Task: estimate the SOGGA result for LaLi3Al2 (space group P6/mmm) (+1% uniaxial strain along [11-20]).
Answer: cell volume per atom 20 Å³/atom